At the transition-state theory on HSE06-D3(BJ)//r2SCAN+rVV10 level, the reaction iPrOH → OiPr* + H* (by O-H scission, opening one of the surface's Si-O bonds; iPrOH = isopropanol) on methylated amorphous SiO2 as a model for SiOCH, with 2.8 Si–CH3 nm⁻² and 1.4 OH nm⁻² (1.45 nm² cell, gas at 10 Pa) (remark: r2SCAN+rVV10 missed its lab check on sticking probabilities; one patch of a glass that a learned potential made; the slab may have a lower form; with estimated vibrations) shows a log10 of the forward rate constant from the adsorbed state (s⁻¹) at 250 °C of -2.4.